Calculated properties

According to DFT (PBEsol), Au9InSn2 (space group P-6m2, no. 187) (+3% isotropic strain within the (0001) plane) has a volume of 20.5 Å^3/atom.
According to PET-OMAD-S (machine-learned potential), YRuZn4 (space group F-43m, no. 216) has a v_L (polycrystal) of 4.792 km/s, a transverse sound velocity v_t of the polycrystalline aggregate of 2.525 km/s and a Debye temperature from elastic wave velocities of 340.5 K.